Computed values

| Crystal | Space group | Case | Functional | Volume [Å³/atom] |
|---|---|---|---|---|
| trigonal Hg3SSe2 | P3m1 | - | LDA | 27 |
| orthorhombic PbSi3CGe3 | Amm2 | +1.5% biaxial strain in the (010) plane | r²SCAN | 20 |